Q: What does GGA-PBE give for Tl2VCS in P-6m2, No. 187?
A: The magnetic moment is 0.17 μB/atom.

Q: What does GGA-PBEsol give for a w-BN(11-20) slab in P63mc, No. 186 (film thickness 5.1 Å)?
A: The mean distance to the nearest neighbour is 1.463 Å, the distance between the film's outermost nuclei is 3.716 Å and the shortest distance between two atoms is 1.417 Å.

Task: estimate the GGA-PBE result for a substitutional indium impurity at the lead site (InPb) in PbSnTe2 in Pmma, No. 51 (In doping level: 25%).
Answer: density of states within about 0.4 eV of the Fermi level 0.209 states/eV per atom

Task: estimate the GGA-PBEsol result for CrAu7 in Fm-3m.
Answer: lattice constant a 8.128 Å

Q: What does MACE-MPA-0 (machine-learned potential) give for Ga2S2Se in Cc?
A: The volume is 24.2 Å³/atom.

Task: estimate the GGA-PBE result for Ga5Al3N3Sb5 in P3m1, No. 156 (remark: doubtful: it includes the strain energy of another functional's geometry).
Answer: formation energy 0.07 eV/atom

Task: estimate the r2SCAN+rVV10 result for a TiSi3C4(11-20) slab in P3m1, No. 156 (film thickness 7.8 Å).
Answer: ionization potential 4.88 eV

Q: What does GGA-PBE give for Al substituting for Ge in a sheet of GeSe2 (25% Al)?
A: The work function is 5.22 eV.